Calculated properties

## ScAu5 (P-62m), Cd substituting for Au (next to 10 Au and 2 Sc), 1 in 30
MS-B86bl results
remark: doubtful: it includes the strain energy of another functional's geometry
energy of substitution: -0.25 eV